Computed values

With r²SCAN+rVV10, we obtain for HfZrO4(110) [P-1] [baddeleyite (110)] covered by WTe2(001) [Pmn21] (remark: this method failed a lab check: work of separation) a work of separation of 0.42 J/m2.

With r²SCAN+rVV10, we obtain for Bi2Se3(0001) [R-3m] covered by Nb3Pt(111) [Pm-3n] (remark: this method failed a lab check: work of separation) a work of separation of 2.88 J/m2.

Calculations on SrSi6N8(100) [Imm2] covered by ZrN(100) [Fm-3m] with r²SCAN+rVV10 (remark: this method failed a lab check: work of separation) yield a work of separation of 2.49 J/m2.

With r²SCAN+rVV10, we obtain for Sc(0001) on B-ended TiB2(0001) (aluminium diboride structure) a work of separation of 6.01 J/m2, a work of adhesion (capped at twice the metal surface energy) of 3.00 J/m2, a contact angle of 0 ° and an interfacial distance of 1.73 Å.

Calculations on CaZn2P2(0001) [P-3m1] covered by TbZn(110) [Pm-3m] with r²SCAN+rVV10 (remark: this method failed a lab check: work of separation) yield a work of separation of 1.85 J/m2.

With r²SCAN+rVV10, we obtain for Fm-3m ScSe(100) on Cc Cu2SiS3(010) (remark: this method failed a lab check: work of separation) a work of separation of 1.05 J/m2.

With r²SCAN+rVV10, we obtain for La(100) [Fm-3m] covered by ThSe(100) [Fm-3m] a work of separation of 1.23 J/m2, a d_min (film–substrate) of 2.95 Å and a V_CPD of -0.10 eV.

Calculations on SrZnO2(001) [Pnma] covered by MoSe2(0001) [P63/mmc] with r²SCAN+rVV10 yield a work of separation of 0.55 J/m2, a d_min (film–substrate) of 3.00 Å and an interfacial dipole energy of 0.09 eV.